Computed values

We ran TASK on F-decorated O vacancy near the interface of amorphous Al2O3 on amorphous SiO2 (0.5 Å into the a-SiO2 from interface 1) (remark: one site in one model; shallow levels aren't counted; includes a wider rearrangement of the stack) and found that its stable charge state at the a-Al2O3 VBM is 1 e and its stable charge state at the CBM of amorphous Al2O3 is -1 e.